DFT results

* LaAu3F12 in R-3c, (10-14) face, terminated by F (out of AuF2) over F, AuF (out of AuF2) and F: r2SCAN surface energy γ 0.2 J/m²
* SrAs2O4 in C2, (40-1) surface, ending in As over O, O, O, As, Sr, O and As: r²SCAN+rVV10 surface energy γ 0.3 J/m²
* copper dithiocyanate in P-1, (1 0 0) face, terminated by S over C: r²SCAN+rVV10 surface energy γ 0.2 J/m²
* monazite-type lanthanum orthovanadate, (0 0 1) face, terminated by O over 2 O: r2SCAN surface energy γ 0.6 J/m²
* cubic Laves phase HfCr2, (1 0 0) face, terminated by a half layer of Cr over Hf: r2SCAN surface energy γ 2.3 J/m²
* Ti2Cu3 in I4/mmm, (103) surface, ending in half a plane of Cu over Ti, Cu and Cu: r2SCAN surface energy γ 2.1 J/m²
* C5H6N3NaO7 in P21/m, (1 0 1) face, terminated by Na over H2N: r²SCAN+rVV10 surface energy γ 0.2 J/m²
* MgCu2-type ZrFe2, (1 0 0) face, terminated by a half layer of Zr over 2 Fe: r2SCAN surface energy γ 2.5 J/m²
* La6Sb5Te in C2/m, (1 0 -1) face, terminated by La6Sb5Te over La6Sb5Te: r²SCAN+rVV10 surface energy γ 0.7 J/m²
* CaHf2Rh3 in P4/mmm, (1 0 1) face, terminated by Hf over Rh: r2SCAN surface energy γ 1.9 J/m²
* PrCuPb in P63/mmc, (10-10) face, terminated by a half layer of Pr over CuPb: r2SCAN surface energy γ 1.2 J/m²
* RhZn13 in C2/m, (0 0 1) face, terminated by a half layer of Zn over Zn and 2 Zn: r2SCAN surface energy γ 1.0 J/m²
* TiAs in P63/mmc, (10-10) surface, ending in As (out of Ti2As) over 2 Ti (out of Ti2As) and 2 As: r2SCAN surface energy γ 1.2 J/m²
* Zr3Ge in P42/n, (100) surface, ending in Zr over Ge and Zr: r2SCAN surface energy γ 1.9 J/m²
* LiPd2Tl in I4/mmm, (112) surface, ending in LiPd2Tl over LiPd2Tl: r2SCAN surface energy γ 0.9 J/m²
* alpha-germanium(II) telluride, (11-20) face, terminated by a half layer of GeTe over GeTe: r²SCAN+rVV10 surface energy γ 0.5 J/m²
* Ba3Ge2B6O16 in P-1, (0 1 1) face, terminated by a half layer of Ba over B: r2SCAN surface energy γ 0.7 J/m²
* CaRuO3 in Pnma, (001) surface, ending in 2 O over O: r2SCAN surface energy γ 1.4 J/m²
* ordered LaSe0.75S0.25 in Cmmm, (1 1 0) face, terminated by a half layer of Se over 2 La: r²SCAN+rVV10 surface energy γ 1.3 J/m²
* GdRu2P2 in I4/mmm, (001) surface, ending in half a plane of Gd over P: r2SCAN surface energy γ 1.2 J/m²
* Ga2Ti7O6 in C2/m, (1 0 0) face, terminated by O over Ti: r2SCAN surface energy γ 1.8 J/m²
* IrSiTe in P21/c, (0 0 1) face, terminated by Te over Si: r2SCAN surface energy γ 1.2 J/m²
* Zr3Se in P42/n, (0 0 1) face, terminated by Zr (out of ZrSe) over Se (out of ZrSe) and Zr: r2SCAN surface energy γ 1.6 J/m²
* Ni5Si in Cmmm, (1 3 1) face, terminated by Ni5Si over Ni5Si: r2SCAN surface energy γ 2.0 J/m²